TlLi₂AsO₄ (I4̄2m) | optB86b-vdW (remark: doubtful: it includes the strain energy of another functional's geometry) | energy of formation -1.67 eV/atom